1. clean Cu(111) surface, surface Cu atom (bonded to 9 Cu, and to C of the adsorbate; level with the adsorbate-free surface's top heavy atom; one of 3 alike) beside reacted (3-dimethylaminopropyl)dimethylindium (split into C6H15InN (on Cu) and CH3 (on Cu)), surface coverage 1.14 nm⁻²: r²SCAN ΔSCF on r²SCAN+rVV10 geometries (remark: its lab check passed, but had no case like this; other products may be lower) Cu 2p3/2 binding energy (referenced to the Fermi level, calibrated to one measured line) 932.65 eV, Cu 2p3/2 binding energy shift relative to the substrate peak -0.16 eV, initial-state part of BE(Cu 2p3/2) − BE(substrate Cu 2p3/2) -0.14 eV, relaxation contribution to the Cu 2p3/2 chemical shift with respect to the substrate peak -0.02 eV